{"formula": "wurtzite gallium(III) nitride", "case": "pair made of a substitutional Al impurity at the Ga site and a Ga interstitial", "xc": "HSE06", "remark": "the host may rearrange around Al_Ga–Ga_i(+1)", "net magnetic moment of the defect with charge +1 [Bohr magnetons]": 0}
{"formula": "CuAu-type As2GaIn", "case": "pair made of a missing As atom and a missing In atom, modeled as an ordered alloy", "xc": "HSE06", "net magnetic moment of the defect with charge +1 [Bohr magnetons]": 1, "net magnetic moment of the defect with charge 0 [Bohr magnetons]": 0}
{"formula": "HfO2", "sg": "Pca21", "case": "Lu on Hf's site", "xc": "HSE06", "net magnetic moment of the defect with charge 0 [Bohr magnetons]": 1, "net magnetic moment of the defect with charge -1 [Bohr magnetons]": 0}
{"formula": "elemental silicon-I", "case": "pair made of substitutional Au and substitutional B", "xc": "HSE06", "remark": "another spin is within 0.1 eV", "net magnetic moment of the defect with charge 0 [Bohr magnetons]": 2, "net magnetic moment of the defect with charge -1 [Bohr magnetons]": 3, "net magnetic moment of the defect with charge -2 [Bohr magnetons]": 2}
{"formula": "cubic diamond (carbon)", "case": "pair made of substitutional Al and a C interstitial", "xc": "HSE06", "remark": "Al_C–C_i(+3) has rearranged away from the named sites; Al_C–C_i(+3) may not be converged", "net magnetic moment of the defect with charge +3 [Bohr magnetons]": 0}
{"formula": "baddeleyite (zirconium oxide)", "case": "pair made of a substitutional Sr impurity at the Zr site and a substitutional Sr impurity at the Zr site", "xc": "HSE06", "remark": "the host may rearrange around Sr_Zr–Sr_Zr(-2)", "net magnetic moment of the defect with charge -2 [Bohr magnetons]": 0}
{"formula": "low quartz (silicon dioxide)", "case": "pair made of a substitutional Hf impurity at the Si site and a substitutional N impurity at the O site", "xc": "HSE06", "remark": "the host may rearrange around Hf_Si–N_O(+4); Hf_Si–N_O(+4) may not be converged", "net magnetic moment of the defect with charge +4 [Bohr magnetons]": 1}
{"formula": "hafnium zirconate", "sg": "Pc, monoclinic", "case": "pair made of a substitutional Ga impurity at the Hf site and a substitutional La impurity at the Zr site, modeled as an ordered alloy", "xc": "HSE06", "net magnetic moment of the defect with charge -2 [Bohr magnetons]": 0}